DFT results

[RPBE-D3//r2SCAN+rVV10] HfCp(NMe2)3 adsorbed on α-cristobalite SiO2(101) with 4.9 Si-CH3 per nm², coverage 0.61 per nm², intact (remark: not checked against measurements): adsorption energy (negative if bound) = -0.64 eV
[RPBE-D3//r2SCAN+rVV10] SiF4 on the hydroxylated (111) surface of cubic bixbyite Y2O3, 3.1 bridging OH nm⁻², intact molecule, surface coverage 0.52 nm^-2 (remark: not checked against measurements): adsorption energy (negative if bound) = -1.78 eV
[HSE06-D3//r2SCAN+rVV10] atomic Cl adsorbed on GaN(0001), with three Cl for every four top Ga atoms, coverage 0.95 per nm² (remark: not checked against measurements; the slab has an unscreened polarization field; at best metastable, as a reacted form is lower in r2SCAN+rVV10): adsorption energy (negative if bound) = -0.83 eV, adsorption energy using one-half the total energy of free Cl2 as the zero = 0.48 eV
[rev-vdW-DF2] atomic hydrogen on the bare Co(0001) surface, θ = 1.19 nm⁻² (remark: the same calculation in r2SCAN+rVV10 missed its lab check): adsorption energy (negative if bound) = -2.94 eV, adsorption energy using one-half the total energy of free H2 as the zero = -0.51 eV
[rev-vdW-DF2//r2SCAN+rVV10] TiBr4 adsorbate on a bare m-ZrO2(-111) slab, intact molecule, surface coverage 0.75 nm^-2 (remark: not checked against measurements): adsorption energy (negative if bound) = -2.62 eV
[optB88-vdW//rev-vdW-DF2] CH3C(CH2)NH2(ads) on β-Mo2N(001) (Mo/N-term.) (remark: the same calculation in rev-vdW-DF2 missed its lab check): adsorption energy E_ads (negative = bound) = -2.15 eV, ΔE_f (vs. CH4(g), NH3(g), H2(g)) = 1.07 eV
[RPBE//rev-vdW-DF2] Al(C2H5)2Br/γ-TiAl(110) (Al-terminated) (remark: the same calculation in rev-vdW-DF2 missed its lab check; some starts fell apart, so it may be short-lived): adsorption energy E_ads (negative = bound) = -0.46 eV, formation energy relative to Al(s), HBr(g), CH4(g) and H2(g) = 1.67 eV
[r2SCAN+rVV10//rev-vdW-DF2] HF(ads) on NbSi2(10-12) with Si termination (remark: the same calculation in rev-vdW-DF2 missed its lab check): adsorption energy E_ads (negative = bound) = -0.24 eV
[rev-vdW-DF2//r2SCAN+rVV10] ZnCl2 on wurtzite ZnO(0001) hydroxylated with 5.6 bridging OH per square nanometre, intact molecule, surface coverage 0.92 nm^-2 (remark: not checked against measurements; the slab has an unscreened polarization field; a bond of the surface opens): adsorption energy (negative if bound) = -2.40 eV
[r2SCAN+rVV10] MoO2Cl2 adsorbed on a free monolayer of MoS2, with one top S in 16 missing, coverage 0.72 per nm², intact (remark: not checked against measurements; at best metastable, as a reacted form is lower in r2SCAN+rVV10): adsorption energy (negative if bound) = -0.48 eV
[r2SCAN+rVV10//rev-vdW-DF2] Al-terminated θ-CuAl2(001) with adsorbed cyclo[CH2CH2CH2CH2CH2CH2CHCH] (remark: the same calculation in rev-vdW-DF2 missed its lab check): adsorption energy E_ads (negative = bound) = -1.38 eV, E_form using CH4 gas and H2 gas as references = 6.35 eV
[ωB97M-V//r2SCAN+rVV10] OH adsorbed on amorphous InGaZnO4 with 6.9 OH per nm², intact molecule, surface coverage 0.86 nm^-2 (remark: not checked against measurements; one small patch, and a learned potential made the glass; the surface is metastable, as it has a lower form): adsorption energy (negative if bound) = -0.95 eV